Calculated properties

DFT-PBE gives a two-dimensional crystal of MoW2S6 (uniaxial strain of +1.2% parallel to the shortest primitive vector) (remark: doubtful) a hole mass (harmonic mean over directions) of 0.450 m_e.
SCAN gives ordered In0.5Al0.5YN2 [P-4m2, no. 115] (remark: doubtful) a hole mass (harmonic mean over directions) of 1.759 m_e.
GLLB-SC predicts that ordered AlAs0.25Sb0.75 [Cm, no. 8] (biaxially strained by +1.5% in the (010) plane, cell otherwise fixed) has a hole mass (harmonic mean over directions) of 0.224 m_e.
DFT-PBE gives α-magnesium hydride (under 4 GPa) a hole mass (harmonic mean over directions) of 0.978 m_e.
DFT (r2SCAN) gives ordered ScGa0.5Al0.5O3 [P-6m2, no. 187] a hole mass (harmonic mean over directions) of 1.148 m_e.
DFT-PBE predicts that HfSiO4 [P2] (-1.5% uniaxial strain along [010]) (remark: doubtful) has a hole mass (harmonic mean over directions) of 3.040 m_e.
DFT-PBEsol gives Ge2SiN4 [Cc, no. 9] (sheared by +1.12% between the [010] and [001] axes) (remark: doubtful) a hole mass (harmonic mean over directions) of 1.390 m_e.
r2SCAN+rVV10 predicts that ordered Sc0.625Al0.375N [R-3m, no. 166] (under 12 GPa) has a hole mass (harmonic mean over directions) of 0.441 m_e.
DFT-PBEsol predicts that Sc4N3F3 [C2] (+2% uniaxial strain along [100], other dimensions held) has a hole mass (harmonic mean over directions) of 2.431 m_e, an energy relative to the unstrained cell of 2.955 meV/atom and a uniaxial stress, positive in tension of 4.184 GPa.
DFT-PBEsol predicts that ordered Sc0.25Ga0.25Al0.5N [Pm, no. 6] (remark: doubtful) has a hole mass (harmonic mean over directions) of 1.494 m_e.
revTPSS predicts that TiSiC2 [P3m1, no. 156] (remark: doubtful) has a hole mass (harmonic mean over directions) of 1.897 m_e.
DFT-PBE predicts that ordered Mg0.375Cd0.25Zn0.375O [P3m1, no. 156] ([1-100] axis strained uniaxially by -1.5%) has a hole mass (harmonic mean over directions) of 0.736 m_e, an energy relative to the unstrained cell of 0.981 meV/atom and a uniaxial stress, positive in tension of -1.485 GPa.
PBE+D3(BJ) gives ordered In0.5Ga0.5S [P-3m1, no. 164] a hole mass (harmonic mean over directions) of 0.351 m_e.
DFT (LDA) predicts that PbZnO2 [P4mm] (-1.2% uniaxial strain along [110]) (remark: doubtful) has a hole mass (harmonic mean over directions) of 0.847 m_e.
DFT-PBEsol gives SnTiPb2O6 [Pmm2, no. 25] a hole mass (harmonic mean over directions) of 0.560 m_e.
LAK gives Ca3Ti2SnO9 [Amm2] a hole mass (harmonic mean over directions) of 2.696 m_e.
r2SCAN+rVV10 predicts that SnSiGeO6 [P1, no. 1] (under biaxial strain of -1.5% in the (001) plane) (remark: doubtful) has a hole mass (harmonic mean over directions) of 4.101 m_e.
DFT (LDA) predicts that a two-dimensional crystal of ordered Hf0.5Zr0.5S2 (uniaxial strain of +0.8% parallel to the shortest primitive vector) has a hole mass (harmonic mean over directions) of 0.237 m_e.
DFT-PBE predicts that tetragonal perovskite BTO (ε = +1% along [001], all other strain components zero) (remark: doubtful) has a hole mass (harmonic mean over directions) of 1.296 m_e.
DFT-PBEsol gives ZrSi3O8 [Fmm2, no. 42] (under biaxial strain of -1.5% in the (100) plane) (remark: doubtful) a hole mass (harmonic mean over directions) of 2.098 m_e.
rev-vdW-DF2 gives 2H-WTe2 [P63/mmc] (-1.5% biaxial strain in the (0001) plane) a hole mass (harmonic mean over directions) of 0.483 m_e, an energy relative to the unstrained cell of 5.881 meV/atom and a mean in-plane stress, positive in tension of -2.465 GPa.
DFT (r2SCAN) gives MoVTaO8 [Cm, no. 8] (under 10 GPa) a hole mass (harmonic mean over directions) of 2.026 m_e.
DFT-PBE predicts that AlAgCs2F6 [Fm-3m, no. 225] (remark: doubtful) has a hole mass (harmonic mean over directions) of 5.822 m_e.
rev-vdW-DF2 gives antimony triiodide (SbI3) [P63, no. 173] (ε = -3.6% along [11-20], all other strain components zero) a hole mass (harmonic mean over directions) of 4.342 m_e, an energy relative to the unstrained cell of 4.909 meV/atom and a uniaxial stress, positive in tension of -1.106 GPa.